Calculated properties

amorphous indium-zinc oxide (1:3 In:Zn), O atom (bonded to 1 In and 3 Zn; 3.36 Å from the defect) at an O vacancy (charge 0; the missing O was bonded to 1 In and 3 Zn; nearest metals Zn at 1.7 Å, Zn at 1.8 Å, In at 2.0 Å, Zn at 2.4 Å and In at 3.3 Å) / LAK on r2SCAN geometries (remark: such values missed their lab check; a learned potential made the glass) / oxygen-17 quadrupolar coupling C_Q: -2.62 MHz
amorphous indium-gallium oxide (2:1 In:Ga), O atom (bonded to 2 In and 2 Ga; to 3 In and 1 Ga without the defect; 3.49 Å from the defect) at interstitial H (charge +1; as a hydroxyl; nearest metals Ga at 2.4 Å, In at 2.4 Å, Ga at 2.6 Å, Ga at 2.6 Å and In at 2.8 Å) / LAK on r2SCAN geometries (remark: such values missed their lab check; a learned potential made the glass; includes a lasting rearrangement of the glass) / oxygen-17 quadrupolar coupling C_Q: -1.71 MHz
amorphous multicomponent oxide with In, Ga and Zn cations in a mole ratio of 2:1:1, O atom (bonded to 2 In, 1 Ga and 1 Zn; 3.46 Å from the defect) at an O vacancy (charge +2; the missing O was bonded to 1 In, 1 Ga and 1 Zn; nearest metals Ga at 2.1 Å, Zn at 2.1 Å, In at 2.3 Å, In at 3.7 Å and In at 3.8 Å) / HSE06 on r2SCAN geometries (remark: such values missed their lab check; a learned potential made the glass) / oxygen-17 quadrupolar coupling C_Q: 1.79 MHz
amorphous InGaZnO4 of low density (5.53 g/cm³), O atom (bonded to 1 Ga and 2 Zn; 3.20 Å from the defect) at an O vacancy holding two H (charge +2; as one H on metal and a hydroxyl; the missing O was bonded to 1 Ga and 2 Zn; nearest metals Ga at 2.1 Å, Zn at 2.2 Å, Zn at 2.5 Å, Zn at 3.3 Å and Ga at 3.9 Å) / HSE06 on r2SCAN geometries (remark: such values missed their lab check; a learned potential made the glass) / oxygen-17 quadrupolar coupling C_Q: 5.44 MHz
amorphous Ga2O3, O atom (bonded to 3 Ga; 2.51 Å from the defect) at an O vacancy holding two H (charge 0; as two H on metals; the missing O was bonded to 3 Ga; nearest metals Ga at 1.6 Å, Ga at 1.8 Å, Ga at 2.7 Å, Ga at 2.8 Å and Ga at 3.4 Å) / LAK on r2SCAN geometries (remark: such values missed their lab check; a learned potential made the glass) / oxygen-17 quadrupolar coupling C_Q: 4.33 MHz
amorphous In-Ga-Zn oxide (In:Ga:Zn = 1:3:6), O atom (bonded to 1 In, 1 Ga and 2 Zn; 3.90 Å from the defect) at interstitial H (charge -1; as a hydroxyl; nearest metals Zn at 2.4 Å, Ga at 2.4 Å, Zn at 2.6 Å, Ga at 2.9 Å and Zn at 3.2 Å) / r2SCAN (remark: such values missed their lab check; a learned potential made the glass; it may ionize in a larger cell; metals trap two of the electrons, and in HSE06 such forms are almost never as stable as charge +1) / oxygen-17 quadrupolar coupling C_Q: -2.42 MHz / asymmetry parameter of the nuclear quadrupole interaction: 0.41
amorphous multicomponent oxide with In, Ga and Zn cations in a mole ratio of 4:2:3, O atom (of a hydroxyl; neighbours Zn at 1.93 Å (which has 4 O), Zn at 2.02 Å (5 O), Zn at 2.38 Å (5 O); H at 0.971 Å; 0.97 Å from the defect) at interstitial H (charge -1; as a hydroxyl; nearest metals Zn at 2.4 Å, Zn at 2.4 Å, Ga at 2.5 Å, Zn at 2.6 Å and Ga at 2.8 Å) / HSE06 on r2SCAN geometries (remark: such values missed their lab check; a learned potential made the glass; it may ionize in a larger cell; metals trap two of the electrons, and in HSE06 such forms are almost never as stable as charge +1) / oxygen-17 quadrupolar coupling C_Q: -5.82 MHz / asymmetry parameter of the nuclear quadrupole interaction: 0.46
amorphous gallium-zinc oxide (5:1 Ga:Zn), O atom (bonded to 1 Ga and 2 Zn; to 2 Ga and 1 Zn without the defect; 3.67 Å from the defect) at interstitial H (charge -1; as a hydroxyl; nearest metals Ga at 2.3 Å, Ga at 2.4 Å, Ga at 2.4 Å, Ga at 2.9 Å and Ga at 3.0 Å) / HSE06 on r2SCAN geometries (remark: such values missed their lab check; a learned potential made the glass; metals trap two of the electrons, and in HSE06 such forms are almost never as stable as charge +1) / oxygen-17 quadrupolar coupling C_Q: 3.65 MHz